PBEsol+DMFT predicts that Fe$_2$MnSnN (iron manganese tin nitride) (space group P4/mmm) (remark: doubtful: the result may owe much to the strain of another method's geometry) has a largest lasting moment of a d shell in the paramagnet of 1.811 μB and a largest instantaneous moment of a d shell of 2.567 μB.